Simulation summary

Crystal & Space group & Method & Result \\
\hline
Ag3Al5 & No. 8 & r²SCAN & elastic tensor component C46 -5.5 GPa \\
C6H6KLiO7 & No. 2 & r²SCAN+rVV10 & elastic tensor component C44 18.4 GPa; elastic tensor component C55 6.7 GPa; elastic tensor component C66 34.9 GPa; elastic tensor component C14 -4.3 GPa; elastic tensor component C15 0.4 GPa; elastic tensor component C16 -34.3 GPa \\
MgMnP2O7 & No. 2 & r²SCAN+U & elastic tensor component C45 -16.0 GPa; elastic tensor component C46 3.1 GPa; elastic tensor component C56 -1.2 GPa \\
C10H16Cu3N10Zn & P-1 & r²SCAN+rVV10 & elastic tensor component C44 8.2 GPa; elastic tensor component C55 6.1 GPa; elastic tensor component C66 12.5 GPa; elastic tensor component C14 2.5 GPa; elastic tensor component C15 0.8 GPa; elastic tensor component C16 -0.7 GPa \\